hcp ruthenium (+3% strain along the [0001] axis, no transverse cell relaxation) was studied in EAM (force field), where its energy relative to the unstrained cell equals 15.82 meV/atom and its uniaxial stress, positive in tension equals 12.07 GPa.
Within PET-OMAD-S (machine-learned potential), Ta$_4$NbW [C2/m] (+1.6% equibiaxial strain in (010), other strain components zero) is found to have an energy relative to the unstrained cell of 10.20 meV/atom and a mean in-plane stress, positive in tension of 5.774 GPa.
TiRh$_7$ [Fm-3m] (+3% equibiaxial strain in (001), other strain components zero) was studied in GFN1-xTB (tight binding), where its energy relative to the unstrained cell equals 30.75 meV/atom and its mean in-plane stress, positive in tension equals 10.30 GPa.
SnGe$_7$Si$_4$ [P1] (biaxially strained by +1.6% in the (001) plane) was studied in GFN1-xTB (tight binding), where its energy relative to the unstrained cell equals 5.502 meV/atom and its mean in-plane stress, positive in tension equals 2.236 GPa.
digallium pentatelluride [I4/m] (uniaxially strained by +1.5% along [100]) was studied in DFT (PBEsol), where its energy relative to the unstrained cell equals 0.730 meV/atom and its uniaxial stress, positive in tension equals 0.657 GPa.
AlBP2 [P3m1] (+1.5% uniaxial strain along [1-100]) was studied in DFT (PBEsol), where its energy relative to the unstrained cell equals 1.955 meV/atom and its uniaxial stress, positive in tension equals 2.667 GPa.
Within PBEsol+D3(BJ), ZnAsS$_3$ [C2/m] (biaxially strained by +0.5% in the (001) plane) is found to have an energy relative to the unstrained cell of 0.371 meV/atom and a mean in-plane stress, positive in tension of 0.744 GPa.
AgCuIn$_2$Te$_4$ [I-42m] (biaxially strained by -2% in the (001) plane) was studied in PET-OMat-S (machine-learned potential), where its energy relative to the unstrained cell equals 3.688 meV/atom and its mean in-plane stress, positive in tension equals -0.906 GPa.